Calculated properties

PET-OMAD-S (machine-learned potential) predicts that MgY2Ag [No. 119] has an isotropic shear modulus μ (Hill approximation) of 21.61 GPa, a modulus of elasticity (Hill average) of 56.52 GPa, a maximum zone-centre phonon frequency ω_max of the modelled cell of 244.0 cm-1, a ΔE vs. P4mm order of 24.63 meV per atom, a ν (Hill average) of 0.308 and a polycrystalline longitudinal elastic wave velocity vl of 3.859 km/s.
PET-OMat-S (machine-learned potential) gives Al7PSb6 [No. 119] a K0 of 52 GPa.
HISS predicts that RhPdBi [No. 129] (remark: without LO-TO splitting) has a highest optical phonon frequency at Γ of 229 cm-1.
vdW-DF-cx gives MgHfZnCd [No. 8] an electronic density of states near the Fermi level (within about 0.4 eV) of 0.414 states/eV per atom.
MACE-MPA-0 (machine-learned potential) predicts that Co5Pt4Ni [P3m1] (remark: without LO-TO splitting) has a highest optical phonon frequency at Γ of 261 cm-1.
r2SCAN meta-GGA predicts that NbVBr6 [No. 225] has a unit-cell parameter a of 10.36 angstrom, a mass per unit volume of 3.722 g cm⁻³, an average nearest-neighbor distance of 2.568 angstrom, a minimum first-shell distance around V of 2.619 angstrom and a distance from V to its farthest first-shell neighbor of 2.619 angstrom.
GGA-PBEsol gives CoPt2Pd [No. 123] a K0 of 249 GPa.
AM05 gives V5W3Pd4 [No. 107] (I4mm-ordered, unlike-pair fraction 33%) (remark: doubtful: it includes the strain energy of another functional's geometry) a formation enthalpy of -0.08 eV atom⁻¹.
DFT-LDA gives Ti2AuAg [No. 25] an electronic density of states near the Fermi level (within about 0.2 eV) of 1.303 states/eV per atom, an average vF of 2.444 10⁵ m/s, an electron spin polarization in an energy window around EF of 0.18 % and a largest single-site spin moment (m_max) of 0.408 μ_B.
HISS predicts that VMoFe2As4 [No. 6] has an electronic density of states near the Fermi level (within about 0.2 eV) of 0.205 states/eV per atom, an electron spin polarization in an energy window around EF of 25.11 % and a largest single-site spin moment (m_max) of 3.006 μ_B.
HSE06 hybrid DFT predicts that Ba3Sc2Bi4 [No. 12] (under biaxial strain of +1.5% in the (100) plane) has a calculated electronic band gap of 0.80 eV.
MS2 gives K2Se5 [C2/m] a calculated direct gap Eg,dir of 1.434 eV.